{"formula": "PdSr2O3", "sg": "Immm, no. 71", "xc": "GGA-PBE", "E_f [eV per atom]": -2.07}
{"formula": "Nb6CN2", "sg": "P-3m1, no. 164", "xc": "r²SCAN", "E_f [eV per atom]": -0.85}
{"formula": "iron(III) tantalate", "sg": "P2_1/c, no. 14", "case": "+1.2% uniaxial strain along [100]", "xc": "PET-OMat-S (machine-learned potential)", "strain energy per atom [meV per atom]": 0.712, "σ_uniaxial (tensile > 0) [GPa]": 1.924}
{"formula": "MnBSbO5", "sg": "P3121", "xc": "PBE+U", "average volume per atom [Å^3/atom]": 12.1}
{"formula": "barium titanate", "sg": "Amm2, no. 38", "xc": "GW (G0W0 from PBE)", "calculated band gap Eg [eV]": 3.91, "experiment": "BaTiO3 (perovskite): band gap 3.2 eV (approximate, undoped)"}
{"formula": "full-Heusler Mn2VSi", "xc": "MACE-MPA-0 (machine-learned potential)", "longitudinal sound speed in the polycrystalline material [km s⁻¹]": 7.368, "polycrystalline transverse sound velocity [km s⁻¹]": 3.915, "θD from elastic constants [K]": 577.4}
{"formula": "Cd3S2Se", "sg": "P2/m, no. 10", "case": "-0.8% biaxial strain in the (001) plane", "xc": "GGA-PBEsol", "average volume per atom [Å^3/atom]": 20.5}
{"formula": "MnS2", "sg": "Pa-3", "xc": "LAK", "net magnetic moment μ [μ_B/atom]": 0.33}
{"formula": "wurtzite mercury selenide", "sg": "P6_3mc, no. 186", "xc": "r2SCAN+rVV10", "calculated band gap Eg [eV]": 0.00, "experiment": "HgSe (F-43m): band gap 0.0 eV (zero-gap material)"}
{"formula": "TaTi3ZrN5", "sg": "I4mm, no. 107", "xc": "r²SCAN", "density of electronic states g(E) within roughly 0.2 eV on either side of the Fermi level [states/eV per atom]": 0.390}
{"formula": "InSc2N3", "sg": "P-3m1, no. 164", "case": "+3% biaxial strain in the (0001) plane", "xc": "HSEsol", "calculated Eg (direct) [eV]": 3.436}
{"formula": "Ba2Si3Ge", "sg": "Imm2, no. 44", "case": "+3% uniaxial strain along [010]", "xc": "GGA-PBEsol", "calculated band gap Eg [eV]": 0.00}